DFT results

4-monolayer-thick WSe2 film stacked AbA/BcB/CbC/AcA from bottom to top, stacking listed bottom to top, anions in uppercase
functional: HSE06 on r2SCAN+rVV10 geometries
remark: not checked against measurements
mean electrostatic potential at layer 2's atoms minus layer 1's (from the bottom): -36.7 mV
mean electrostatic potential at layer 3's atoms minus layer 2's (from the bottom): 0.0 mV
mean electrostatic potential at layer 4's atoms minus layer 3's (from the bottom): 36.7 mV

5-layer stack of BN in Ab Ca Ab Ca Ac stacking, stacking listed bottom to top, anions in uppercase
functional: rev-vdW-DF2
remark: not checked against measurements
mean electrostatic potential at layer 2's atoms minus layer 1's (from the bottom): -103.0 mV
mean electrostatic potential at layer 3's atoms minus layer 2's (from the bottom): 131.9 mV
mean electrostatic potential at layer 4's atoms minus layer 3's (from the bottom): -133.9 mV
mean electrostatic potential at layer 5's atoms minus layer 4's (from the bottom): -30.8 mV

5-layer stack of MoS2 in AbA BaB AcA CaC AcA stacking, stacking listed bottom to top, anions in uppercase
functional: rev-vdW-DF2 with spin-orbit coupling
remark: not checked against measurements
mean electrostatic potential at layer 2's atoms minus layer 1's (from the bottom): 9.1 mV
mean electrostatic potential at layer 3's atoms minus layer 2's (from the bottom): -62.0 mV
mean electrostatic potential at layer 4's atoms minus layer 3's (from the bottom): -1.7 mV
mean electrostatic potential at layer 5's atoms minus layer 4's (from the bottom): -8.8 mV

WS2 (5 layers, AbA BcB CaC AbA BcB stacking order), stacking listed bottom to top, anions in uppercase
functional: r2SCAN+rVV10
remark: not checked against measurements
mean electrostatic potential at layer 2's atoms minus layer 1's (from the bottom): -46.4 mV
electron transfer upward from layer 1 to layer 2: 1.64 ×10¹² cm⁻²
mean electrostatic potential at layer 3's atoms minus layer 2's (from the bottom): -54.7 mV
electron transfer upward from layer 2 to layer 3: 1.69 ×10¹² cm⁻²
mean electrostatic potential at layer 4's atoms minus layer 3's (from the bottom): -55.3 mV
electron transfer upward from layer 3 to layer 4: 1.69 ×10¹² cm⁻²